DFT results

[r²SCAN] Sc4O (space group Pm-3m), neutral Sc vacancy (14-fold site), 35-atom cell, O-rich: energy of formation = 0.12 eV
[r²SCAN+SOC] cubic Mg1 Pt7 (space group Fm-3m), Pd_Pt (next to 12 Pt), site fraction 1/28: electronic density of states near the Fermi level (within about 0.4 eV) = 0.947 states/eV per atom